Simulation summary

crystal; symmetry; system; theory; remark; substitutional energy [eV]
orthorhombic MoReSn₂S₈; #25; Zr_Sn (site 2 of 2), 1 in every 4 substituted; PET-OMat-S (machine-learned potential); doubtful: it includes the strain energy of another functional's geometry; -4.00
TiV3Al2C2; P3m1; Ga substituting for Al (next to 6 Al and 6 V), 1 in 8; PET-OMat-S (machine-learned potential); -; 0.02
monoclinic Co₂PtPdSi₄; #6; Ni_Co (next to 2 Co, 2 Pt and 6 Si), 1 in every 8 substituted; PET-OMat-S (machine-learned potential); -; 0.19
rhombohedral chromium silicon telluride; #148; Bi_Si, 1 in every 6 substituted; PBE+D3(BJ); -; 0.49
trigonal Hf₃S₄Se₂; #164; P_Se, 1 in every 8 substituted; LDA; doubtful: it includes the strain energy of another functional's geometry; 1.93
tetragonal AlCu; #123; Ag_Cu, doped at 1 in 16, biaxially strained by +1.5% in the (001) plane; PBEsol; -; 0.53
triclinic In₂GaAlAs₂P₂; #1; Sn_In (site 1 of 4), 1 in every 8 substituted; PBEsol; doubtful; 0.90
Al2PAs; R3m; N substituting for P, 1 in 7; PBEsol; -; -0.30
monoclinic In₅AlP₂As₄; #6; Si_As (site 2 of 4), 1 in every 8 substituted; PBE; -; 1.49
monoclinic In₆PSb₅; #6; Si_Sb (site 4 of 5), 1 in every 10 substituted; PBEsol; -; 1.01
NbPt2Si3; Pmc21; Ta substituting for Nb, 1 in 4; SevenNet-l3i5 (machine-learned potential); -; 0.19
tetragonal LuCoMnSi₂; #119; Y_Lu, 1 in every 5 substituted; r2SCAN; doubtful: it includes the strain energy of another functional's geometry; -0.09
rhombohedral silicon carbide; #160; P_Si, doped at 1 in 16, biaxially strained by -1% in the (111) plane; MACE-MPA-0+D3(BJ) (machine-learned potential); -; 1.20
hexagonal WMoSe₂Te₂; #187; Ta_Mo, 1 in every 4 substituted; LDA; doubtful: it includes the strain energy of another functional's geometry; 0.07
rhombohedral Mg₂BeZn₂S₅; #160; Cl_S (next to 1 Be and 3 Zn), 1 in every 20 substituted; r2SCAN; doubtful: it includes the strain energy of another functional's geometry; 2.32
rhombohedral Li₂Si; #166; Zn_Li (11-fold site), 1 in every 16 substituted; PBE+D3; -; 0.15
hexagonal ZrSe; #194; Pb_Zr, 1 in every 18 substituted; MACE-MPA-0 (machine-learned potential); -; 3.09
cubic silver; #225; Zn_Ag, 1 in every 27 substituted; PBE; doubtful; -0.03
trigonal CsLi₃S₂; #164; P_S, 1 in every 12 substituted; PBEsol; doubtful: it includes the strain energy of another functional's geometry; 3.49
triclinic Ti₃CN₂; #2; F_N (site 3 of 3), 1 in every 12 substituted; PBEsol; -; -0.57
tetragonal AuAg₉In₂; #123; Al_In, 1 in every 4 substituted; PBEsol; doubtful; -0.07
tetragonal Sr₂CuO₄; #139; N_O (next to 1 Cu), 1 in every 20 substituted; PBE; -; 4.47
monoclinic TaNbTiSi₆; #3; In_Si (next to 1 Nb, 5 Si, 1 Ta and 3 Ti), 1 in every 24 substituted; PBE; -; 1.85
tetragonal Be₂SiGeAs₄; #82; Ga_Si, 1 in every 5 substituted; PBE; -; 0.14
trigonal WMoS₃Te; #156; N_S (site 2 of 3), at a (0001) biaxial strain of +3% (ordered structure's axes), site fraction 1/12; PET-OMAD-S (machine-learned potential); doubtful: it includes the strain energy of another functional's geometry; 1.74
phenacite-type germanium nitride; -; In_Ge, 1 in every 12 substituted; PBEsol+D3(BJ); doubtful: it includes the strain energy of another functional's geometry; 2.66
defect chalcopyrite zinc thiogallate; -; Sb_Zn, 1 in every 5 substituted; r2SCAN; -; 3.89
W4S5Se3; P3m1; Nb substituting for W (site 4 of 4), 1 in 12; MACE-MPA-0 (machine-learned potential); doubtful: it includes the strain energy of another functional's geometry; -0.62
tetragonal ThTc₂Si₂; #139; La_Th, at a (001) biaxial strain of +1.6% (ordered structure's axes), site fraction 1/5; PBEsol; -; 0.47
rhombohedral MgCdSn₂O₆; #146; Sb_Cd, 1 in every 4 substituted; PET-OMat-S+D3(BJ) (machine-learned potential); -; 1.09
orthorhombic HfZr₅N₆; #47; C_N (site 4 of 4), 1 in every 12 substituted; PBEsol; -; 1.78
LiCaSn; P-6m2; Ni substituting for Li (3-fold site), 1 in 12; r²SCAN+rVV10; -; 1.33